Simulation summary

Fr3CuAg2P2 [C2/m, No. 12]
functional: HSE06
theoretical band gap: 1.84 eV

BaPbHf2O6 [Fm-3m, No. 225]
functional: r2SCAN
atomic volume: 14.3 Å³/atom

C8H7BrO2 [P-1, No. 2], at 6 GPa
functional: rVV10
mh* (harmonic average over directions): 1.918 mₑ

Li2MgSiS4 [I-4], -2% biaxial strain in the (001) plane
functional: HSE06
remark: doubtful
mh* (harmonic average over directions): 1.607 mₑ

Hf2NbGa2 [P4/mbm, No. 127]
functional: HSEsol
atomic volume: 18.0 Å³/atom

BaSrBi4O12 [C2/m], +0.8% biaxial strain in the (001) plane
functional: PBEsol
remark: doubtful
mh* (harmonic average over directions): 3.941 mₑ

Ta2W3Nb2 [R-3m, No. 166]
functional: SCAN
formation energy: -0.04 eV/atom

Ca2ZnSn [Fm-3m, No. 225]
functional: PBEsol
atomic volume: 25.6 Å³/atom